Computed values

We ran GGA-PBE on the (010) surface of zirconium titanium nitride ZrTi2N3 (Immm) (8.8 Å film) and found that its work function is 2.61 eV.

When N_O (site 3 of 5) in Sc2GeSiO7 (Cm) (14.3% N) is calculated with PBE0, the calculated gap between filled and empty levels is 3.352 eV, the net spin moment of the cell is 1 μB and the largest spin moment on one atom is 0.582 μB.

We ran optB88-vdW on Bi3SbS2Se4 (Cm) and found that its volume is 28.7 Å³ per atom.

When SnGeSi2O8 (C2) is calculated with r²SCAN, the hole mass (harmonic mean over directions) is 3.430 m_e, the shear modulus (Hill average) is 23.40 GPa, the Young's modulus (Hill average) is 46.96 GPa and the highest zone-centre vibration of the computed cell is 1101 cm⁻¹.